[r²SCAN] gallium(III) nitride, B–B defect pair (B_Ga–B_Ga), charge +1, C1 symmetry, local vibrational mode: the 2nd highest of 13 found about its light atoms (remark: further local modes may be missing): E_kin(atom)/E_kin(mode) for the defect B closer to its nearest N = 0.68, fraction of the mode's kinetic energy on one N atom 1.53 Å from the defect B atom = 0.13, kinetic energy distribution (KED) fraction for the more strongly contributing of 2 N atoms located 1.52 Å from the defect B = 0.08, fractional contribution to the mode's kinetic energy from the smaller contributor of 2 nitrogen atoms 1.52 Å from the defect's boron = 0.07, inclination to the crystallographic c axis of the motion of whichever defect B is nearer to its closest N = 18 degrees
[r²SCAN] 4H-carborundum, Mg–F defect pair (Mg_Si–Fᵢ), 4H polytype, charge +1, C1 but nearly Cs symmetry, local vibrational mode: the 5th highest of 5, mostly of atoms other than the defect's F and Mg, in a phonon gap (remark: the ground state's spin is unsure): fraction of the mode's kinetic energy on a C atom 2.11 Å from the defect's Mg atom = 0.42, fraction of the mode's kinetic energy on a C atom 2.13 Å from the defect's Mg atom = 0.25, fraction of the mode's kinetic energy on a Si atom 2.57 Å from the defect's Mg atom = 0.05, kinetic energy distribution (KED) fraction for the Mg atom in the defect = 0.05, fraction of the mode's kinetic energy on a Si atom 2.58 Å from the defect's Mg atom = 0.04, fraction of the mode's kinetic energy on a C atom 2.23 Å from the defect's Mg atom = 0.03